{"compound": "H_i in a-Ga-Zn-O (Ga:Zn = 1:5)", "method": "HISS", "remark": "a learned potential made the glass; not checked against measurements; some of its traps are shallow in r2SCAN, and may ionise in a larger cell", "std. dev. over samples of the +1/-1 transition energy level, most stable site for each charge [eV]": 0.17}